DFT results

compound	space group	case	method	remark	average volume per atom [A^3/atom]
HfMoC2	R3m, No. 160	-	BLYP	-	12
BaPdZn2Sn	Imm2, No. 44	at a pressure of 2 GPa	PBEsol	-	22
ZrTi2N3	P4/nmm, No. 129	-	r2SCAN	-	10
CuSn4	Ccce, No. 68	-	r2SCAN+D3(BJ)+SOC	-	23
Ta3Ni	Pm-3n, No. 223	-	WC	-	16
NaTaN2	R-3m, No. 166	at a pressure of 5 GPa	SCAN	-	11
SnSiGe2	Pmn21, No. 31	-	PBEsol	-	25
Ba3SrAu2O4I2	Cm, No. 8	-	PBEsol	-	27
NbF2Cl2	P2/c, No. 13	at a pressure of 4.5 GPa	optPBE-vdW	-	18
InAl4P5	R3m, No. 160	-	rev-vdW-DF2	-	22
TiMo2Se6	P3m1, No. 156	-1.5% equibiaxial strain in (0001)	GFN1-xTB (tight binding)	doubtful: it relaxed to a cell whose proportions differ from the given one's by over 8%	19
hafnium zirconate	I-4m2, No. 119	-0.75% equibiaxial strain in (001)	vdW-DF-C09	-	14
Sc2S	P-3m1, No. 164	-	vdW-DF-cx	-	20
Tl3ClBr2	P-3m1	-	r2SCAN	-	36
PtNi2Si4	R-3m, No. 166	at a pressure of 9 GPa	BLYP	-	14
Ti2GeAsTe2	P-4m2, No. 115	-	rVV10	-	22
OsAlO4	P21/c, No. 14	-	PBEsol	-	10
ScIn2N3	P-3m1, No. 164	-1.5% equibiaxial strain in (0001)	r2SCAN	-	12
Ta2NbSi	Ama2, No. 40	+0.5% equibiaxial strain in (010)	r2SCAN	-	17
MoSi	Pm-3m	-	rev-vdW-DF2	-	14
TaNbCuNi	P4mm, No. 99	-	rSCAN	-	15
Na2MgGeTe4	I-4, No. 82	-	PBEsol0	-	34
KLuSe2	P-3m1	+1% biaxial strain in the (10-10) plane	PBEsol	-	28
Zr2SnS5Se	P3m1, No. 156	-	r2SCAN+rVV10	-	23